{"formula": "cesium zirconate", "sg": "#63", "case": "neutral Vac_{O} (6-fold site), 36-atom cell, chemical potentials of the pure elements", "xc": "r²SCAN", "remark": "doubtful: it includes the strain energy of another functional's geometry", "E_f [eV]": 6.58}
{"formula": "MgScNi", "sg": "Cmcm", "xc": "DFT-LDA", "remark": "doubtful: it includes the strain energy of another functional's geometry", "heat of formation [eV/atom]": -0.34}
{"formula": "ordered Sr2ZnSb1.5P0.5", "sg": "#8", "xc": "AM05", "remark": "doubtful: it includes the strain energy of another functional's geometry", "mixing enthalpy with respect to Ibam Sr2ZnSb2 and Ibam Sr2ZnP2 [meV atom⁻¹]": 18.76}
{"formula": "BaMn2C2(101) surface", "sg": "#139", "case": "10.2-Å-thick slab", "xc": "optPBE-vdW", "remark": "doubtful: it includes the strain energy of another functional's geometry", "E_surf [J/m²]": 1.57}
{"formula": "Rh3CoAl4", "sg": "#123", "case": "neutral O_{i}, periodic cell with 32 atoms", "xc": "r²SCAN", "maximum atomic displacement in the host lattice [Å]": 0.398}
{"formula": "TaMn3", "sg": "P3m1", "xc": "r2SCAN+rVV10", "remark": "not the ground state; doubtful", "near-Fermi-level density of states (DOS, window half-width ≈ 0.4 eV) [states/eV per atom]": 0.863, "spin polarization near the Fermi level [%]": 16.75, "largest local spin magnetic moment μ_spin [μB]": 3.630}
{"formula": "SrInAlTe4", "sg": "#125", "xc": "r2SCAN+rVV10", "heat of formation [eV/atom]": -0.95}
{"formula": "Pb3Sn3SeTe5", "sg": "P2/m", "case": "(110) surface, 3.9 Å film", "xc": "r²SCAN", "E_surf [J/m²]": 0.45}